Calculated properties

r2SCAN+rVV10 predicts that P (010) [Cmce] covered by CdZnTe2 (100) [P-4m2] [zincblende (110)] has a W_sep of 0.245 J m⁻², a shortest nearest-neighbor distance across the interface of 3.49 angstrom and an interfacial dipole shift of -0.113 eV. r2SCAN+rVV10 gives CdZnTe2 (100) [P-4m2] [zincblende (110)] covered by ThTe (110) [Pm-3m] (remark: this method failed a lab check: work of separation) a W_sep of 0.990 J m⁻². r2SCAN+rVV10 predicts that MgNb2O6 (100) [Pbcn] covered by Ag (111) [Fm-3m] (remark: this method failed a lab check: work of separation) has a W_sep of 0.822 J m⁻². r2SCAN+rVV10 gives P63/mmc MoS2(0001) on Pnnm FeSe2(001) a W_sep of 0.335 J m⁻², a shortest nearest-neighbor distance across the interface of 3.17 angstrom and an interfacial dipole shift of 0.149 eV. r2SCAN+rVV10 gives the interface between Cu (111) and scheelite-structured BaWO4 (101) (remark: this method failed a lab check: a work of adhesion's change between two substrates) a W_sep of 0.490 J m⁻², a work of adhesion (limited to the metal's work of cohesion) of 0.486 J m⁻² and a Young–Dupré contact angle of 138 °. r2SCAN+rVV10 gives Immm Nb3B4(001) on I4/mcm Ba3SiO5(001) (remark: this method failed a lab check: work of separation) a W_sep of 1.39 J m⁻². r2SCAN+rVV10 predicts that Immm Rb2PtS2(011) on I-42m Cu2CdSiTe4(103) has a W_sep of 0.525 J m⁻², a shortest nearest-neighbor distance across the interface of 2.20 angstrom and an interfacial dipole shift of -1.69 eV. r2SCAN+rVV10 gives HfO2 (001) [P4_2/nmc] covered by Nb3Pt (100) [Pm-3n] (remark: this method failed a lab check: work of separation) a W_sep of 2.35 J m⁻².